[PBEsol] Fe₂MnNi₂Pd, (110) film, thickness: approx. 7 Å, indexing: ordered cell: work function = 4.61 eV
[HSE06] trigonal AlGa₂Ni₃ (space group #164), (11-20) face, t_film = 8.1 Å: work function = 4.83 eV